{"formula": "cubic AuCa₂Pd", "sg": "Fm-3m", "xc": "DFT-r2SCAN", "density of electronic states g(E) within roughly 0.2 eV on either side of the Fermi level [states/eV per atom]": 0.462, "mean carrier speed at the Fermi energy [10⁵ m/s]": 7.037}
{"formula": "HoVO4", "sg": "I41/amd", "case": "(110) surface, 10.0 Å film", "xc": "DFT-PBEsol", "maximum atom-resolved spin moment [Bohr magnetons]": 3.887}
{"formula": "cubic SnS₂ (tin disulfide)", "sg": "Fd-3m", "xc": "vdW-DF-cx", "computed minimum direct band gap [eV]": 1.248, "expt.": "SnS2 (CdI2 type (C6), P-3m1): smallest direct gap = 2.88 eV (direct transition, optical absorption)"}
{"formula": "Mo2SSe2Te", "case": "sheet", "xc": "DFT-HSE06", "remark": "doubtful", "valence band maximum below the vacuum level [eV]": 5.30}
{"formula": "triclinic SiO₂ (silica)", "sg": "P1", "case": "selenium on the oxygen site (site 8 of 8), 1 out of 40", "xc": "DFT-PBEsol", "lattice parameter a [Å]": 4.913, "unit-cell edge length b [Å]": 7.207, "c lattice constant [Å]": 7.098, "mean dopant-site bond length (CN = 2) [Å]": 2.240, "change in average atomic volume [%]": 1.476}
{"formula": "tetragonal BBaIr₂P", "sg": "I4mm", "case": "neutral vacancy on the phosphorus sublattice, 25-atom cell, chemical potentials of the pure elements", "xc": "r²SCAN+SOC", "remark": "doubtful: it includes the strain energy of another functional's geometry", "defect formation energy [eV]": 2.87}
{"formula": "Zn5S2Te3", "sg": "I-4m2", "case": "Ga substituting for Zn (next to 4 S), 1 in 15", "xc": "DFT-r2SCAN", "lattice parameter a [Å]": 4.173, "c lattice constant [Å]": 28.75, "mean dopant-site bond length (CN = 4) [Å]": 2.525, "change in average atomic volume [%]": 1.372}
{"formula": "SnSi2Ge3", "sg": "Pm", "case": "neutral Sn vacancy (site 1 of 2), 24-atom cell", "xc": "DFT-PBEsol", "computed E_LUMO − E_HOMO [eV]": 0.000}